Computed values

Q: What does r2SCAN+rVV10 give for the etch step (*O)Si(OH)3 + H2O(g) + H2O(g) → *OH + H2O(g) + Si(OH)4(g) (H2O breaking the last Si-O back bond, with a second H2O as the proton's relay; once the site has reacted with 2 H2O) on a-SiO2 with a free-OH surface coverage of 1.4 groups/nm² (reacting Si initially has O nearest neighbors at 1.62, 1.63, 1.63 and 1.64 Å and loses its bond to the one at 1.64 Å, 1.45 nm² cell) (remark: one patch of a glass that a learned potential made; one site of one small amorphous model; the surface is metastable, as it has a lower form)?
A: The ΔE_ZPE, adsorbed reactant to TS is -0.06 eV, the ZPE(TS) − ZPE(separated reactants) is 0.18 eV, the change in zero-point energy on co-adsorption of the two molecules before they react is 0.24 eV and the zero-point contribution to ΔE_rxn from separated reactants to separated products is 0.01 eV.